Simulation summary

At the HSE06 on r2SCAN geometries level, an O atom (bonded to 1 In and 2 Zn; 3.88 Å from the defect) at an O vacancy holding one H (charge +1; as H on metal; the missing O was bonded to 2 In and 2 Zn; nearest metals In at 2.2 Å, Zn at 2.3 Å, Zn at 3.2 Å, In at 3.3 Å and Ga at 3.5 Å) in low-density amorphous structure of InGaZnO$_{4}$ at 5.24 grams per cubic centimetre (remark: such values missed their lab check; a learned potential made the glass; includes a lasting rearrangement of the glass) shows an oxygen-17 quadrupolar coupling C_Q of 4.43 MHz.